formula; system; method; remark; ionization potential [eV]
BiSbS3; 2D slab; DFT-PBE; doubtful; 6.19
HfZrSnS6; 2D slab, under an in-plane biaxial strain of +2.4%; DFT-r2SCAN; -; 7.15
BiSbTe3; 2D slab, under an in-plane biaxial strain of +1.5%; WC; -; 5.11
As2Se3; sheet, +2.4% uniaxial strain in its plane, at right angles to a shortest lattice vector; DFT-PBE; -; 5.17
CdSeMoO6; 2D slab, under an in-plane biaxial strain of +0.5%; DFT (LDA); -; 8.70
antimony telluride; 2D slab, under an in-plane biaxial strain of -2%; PBE+D4; -; 4.63
CuGaBr4; 2D slab; DFT-PBE; -; 5.17
ZrSSe; 2D slab; DFT-PBE; doubtful; 5.83
CdPSe3; 2D slab, under an in-plane biaxial strain of +4%; DFT-r2SCAN; -; 6.12
AlI3; sheet, +1% biaxial strain in its plane; r2SCAN+D3(BJ); -; 6.56
Zn2PI; 2D slab, same cell size and shape as Zn2PBr; PBE0@PBE; doubtful; 4.65
CPH6F; 2D slab; DFT-PBE; doubtful; 6.45
MoSe2; sheet, +0.5% uniaxial strain along a shortest lattice vector; DFT-PBE; -; 5.34
MoSTe; 2D slab; DFT-PBE; doubtful; 5.83
BaGeO2; 2D slab; DFT-r2SCAN; -; 3.10
WSSe; 2D slab; DFT-PBEsol; doubtful; 5.55
Ga2SeS; sheet; revTPSS; doubtful; 6.22
CdI2; sheet; DFT-PBE; -; 6.41
SnSSe; 2D slab, under an in-plane biaxial strain of +6%; HSE06@PBE; doubtful; 7.03
WMoO6; 2D slab; DFT-PBE; doubtful; 8.17
WMoSe3Te; 2D slab, in-plane uniaxial ε = -0.75%, ⊥ shortest lattice translation; DFT-PBE; doubtful; 5.27
GaSb3Te6; sheet; DFT-HSE06; doubtful: the step to a band edge, which was taken from another method's bands, may not hold here; 5.20
BiSb3Te6; 2D slab; LAK; -; 4.95
MgH2O2; sheet; DFT (LDA); -; 4.59